First-principles data

compound & functional & remark & ionisation constant pKa at 25 °C \\
\hline
[HfF(OH)(H$_{2}$O)$_{5}$]²⁺(aq) ⇌ [HfF(OH)$_{2}$(H$_{2}$O)$_{4}$]⁺(aq) + H⁺(aq) & LC-ωPBE-D3(BJ)/SMD//B3LYP-D4 with no outer waters and a literature proton hydration energy & the same calculation in ωB97M-V/SMD missed its lab check; the method's mean absolute error on like measurements is 4.1 log units & 1.4 \\